Computed values

compound; space group; case; theory; remark; result; experiment
MgAl2O4 spinel; Fd-3m, No. 227; -; r²SCAN+rVV10; -; "density 3.60 g/cm³; energy above competing phases -33 meV/atom; cohesive energy 6.26 eV/atom"; density = 3.6 g/cm³, cohesive energy = 6.101 eV per atom
trigonal AgV2Se4; P3m1, No. 156; -; r²SCAN+rVV10; -; "largest atomic moment 1.18 μB; magnetisation 0.00 T; size of the spin polarisation at Fermi level 0.00 %; lead of parallel spins over the best other order -80 meV per magnetic atom"; -
monoclinic K2Sr3Br8; C2/m, No. 12; -; HSE06; -; calculated least direct gap 5.72 eV; -
cubic perovskite BaNbO3; Pm-3m, No. 221; (210) facet; r²SCAN; -; surface energy 1.46 J/m²; -
rhombohedral LuBi7Ge6O24; R3, No. 146; -; r²SCANh; -; "calculated least direct gap 5.00 eV; calculated band gap with spin-orbit coupling 4.49 eV; density 7.12 g/cm³; energy above competing phases 22 meV/atom"; -
monoclinic Na2PbIn2O6; C2/m, No. 12; -; r²SCAN; -; "density 6.27 g/cm³; energy above competing phases 44 meV/atom; cohesive energy 4.05 eV/atom"; -
orthorhombic Ba2In2O5; -; (310) facet; r²SCAN+rVV10; may be polar; surface energy 1.27 J/m²; -
monoclinic LaGeSe3; P21/c, No. 14; -; r²SCAN+rVV10; -; "density 5.61 g/cm³; energy above competing phases 2 meV/atom; cohesive energy 4.62 eV/atom"; -
monoclinic TlCu(SO4)(OH); P21/m, No. 11; -; r²SCAN+U+rVV10; -; "barrier to sliding 13.32 meV/Å²; barrier to sliding, at the harder gap if there are two 13.32 meV/Å²"; -
Ag2HgSnSe2S2; C2; (100) surface; r²SCAN; on (100), next to Ag and S; "barrier to splitting gaseous H2 in r2SCAN 1.479 eV; energy of H2's fragments side by side in r2SCAN 1.35 eV; transition-state energy for splitting H2 in r2SCAN 1.48 eV"; -
monoclinic Fe3Al8; C2/c, No. 15; -; r²SCAN; -; "density 4.29 g/cm³; energy above competing phases 12 meV/atom; cohesive energy 4.12 eV/atom; states at Fermi level 0.24 per eV per atom"; -
orthorhombic YPtZn; Pnma, No. 62; -; r²SCAN; -; "density 9.98 g/cm³; energy above competing phases -68 meV/atom; cohesive energy 4.79 eV/atom; states at Fermi level 0.48 per eV per atom"; -
cubic Cu2HfSn; Fm-3m, No. 225; (311) facet; r²SCAN; -; surface energy 1.09 J/m²; -
Tl16Hg7MoTe16; Cm; -; HSE06; -; calculated least direct gap 1.12 eV; -
orthorhombic Ba2SnTe5; Pnma, No. 62; -; HSE06 with spin-orbit coupling where it matters, averaged at 300 K, over all directions; -; mean hole mass in HSE06 0.55 mₑ; -
triclinic (NH4)2C4O6N8·2H2O; P-1, No. 2; -; G₀W₀@r²SCAN; -; "calculated least direct gap by G0W0 with spin-orbit coupling 4.84 eV; calculated excess of the least direct gap over the band gap by G0W0 with spin-orbit coupling 0.26 eV"; -
L21 Co2HfAl; -; double counting: fixed, kelvin: 600; r²SCAN+DMFT at 600 K with a fixed double counting; -; magnetic ions' share of the states at the poorer edge of the gap by DMFT, taken as 0 if there is no gap or a wide band sets it 0.00 %; -
Y4ThPd15; P4/mmm; -; r²SCAN; -; net moment 0.00 μB per atom; -
Ruddlesden-Popper Ba2SnO4; -; -; r²SCAN+rVV10; -; bulk modulus 115 GPa; -
Sr3CaMg8(PO4)8; P-3; (02-21) surface; r²SCAN; -; surface energy 0.51 J/m²; -
Rb2Se2O5; P1; -; HSE06; -; "calculated least direct gap 4.97 eV; calculated band gap with spin-orbit coupling 4.87 eV"; -
inverse spinel CuGa2O4; Imma, No. 74; -; r²SCAN+U; -; "shear modulus 82 GPa; Young's modulus 217 GPa"; -
monoclinic Ca4GeN4; P21/c, No. 14; (10-1) facet; r²SCAN; -; surface energy 1.14 J/m²; -
inverse perovskite Ca3TlN; -; (111) facet; r²SCAN+rVV10; -; surface energy 1.05 J/m²; -